Computed values

compound  space group  functional  cell volume per atom [Å3/atom]
molybdenum(IV) selenide (MoSe2)  P2_1/m, monoclinic  r2SCAN+D3(BJ)  21